First-principles data

Q: What does DD-PBE0 on HSE06 geometries give for La on Hf's site next to La on Hf's site in monoclinic HfO2 in P21/c (charge -1, spin 1/2, about C1 symmetry, nucleus: Hf with 7 O at 2.05 to 2.24 Å, 2.15 Å from the atom with the most spin) (remark: this charge is never the stable one)?
A: The net spin on the atom (in its Voronoi cell) is -0.012 electrons.

Q: What does DFT (PBEsol) give for Al substituting for Si at the (111) twin boundary in MnP-type NiSi (one solute atom per 1.14 nm²) (remark: not checked against measurements)?
A: The segregation energy from a substitutional site in bulk NiSi (negative if bound) (most stable site) is 0.06 eV.

Task: estimate the rev-vdW-DF2 result for the band of the symmetric N-H stretch of NH2 bonded to N and Rh (one mode per cell) at the reacting site after the step N2H4 → NHNH2* + H* (N2H4 dissociates at a bond to H) on bare Rh(111) (1.0 nm² cell) (remark: not checked against measurements; the product may have lower forms).
Answer: infrared intensity (per cell, field normal to the surface) 0.2 km/mol

Task: estimate the r²SCAN+rVV10 result for Ge-alloyed SrZrO3 perovskite with 1 Ge on the Zr sublattice per 8 formula units (space group P-1, zero stress) (remark: not checked against measurements).
Answer: mean bond length of Sr 2.701 Å, shortest bond of Sr 2.481 Å, effective coordination number of Sr 8.5, largest displacement of Sr from its ideal site 0.16 Å, mean bond length of Zr 2.087 Å and shortest bond of Zr 2.063 Å